At the transition-state theory on r²SCAN+rVV10 (no better than guessing on published processes) level, the initial uptake of Mo(C6H6)2 with no inhibitor on pristine Mo(110) against AlN(0001) whose top-layer Al atoms carry NH2 (75%) or NH3 (25%) (at 10 Pa precursor) (remark: this method missed its lab check on sticking probabilities; first steps on ideal surfaces, not a film's selectivity; this approach missed its lab check on selectivity; uptake on AlN is rough; uptake on Mo(110) may be too high) shows a log10 of the uptake rate ratio of Mo(110) to AlN at 150 °C of 25.1, a log10 of the uptake rate ratio of Mo(110) to AlN at 250 °C of 21.1 and a log10 of the uptake rate ratio of Mo(110) to AlN at 350 °C of 18.4.